Computed values

With GGA-PBEsol, we obtain for randomly distributed Lu vacancies in LuSi (lutetium monosilicide) in Cmcm (6.2 per 100 lattice sites, or 12% of the Lu sites) a typical distance from Lu to the nearest Lu of 3.41 Å, a typical distance from Lu to the nearest Si of 2.83 Å and a typical distance from Si to the nearest Si of 2.42 Å.